First-principles data

brookite TiO₂(001) (Pbca, free-standing slab, 6 cation layers), Miller indices refer to a 9.2 × 5.4 × 5.1 Å cell, 1 O per 50 Å² cell on each surface replaced by 2 F each | LDA on r2SCAN+rVV10 geometries (remark: not checked against measurements; these methods wrongly put other TiO2 phases below rutile) | energy relative to the bulk rutile (P42/mnm) phase and free HF and H2O at 0 K 132.8 meV per cation | bulk energy of the corresponding polymorph with respect to rutile (P42/mnm) -31.7 meV per cation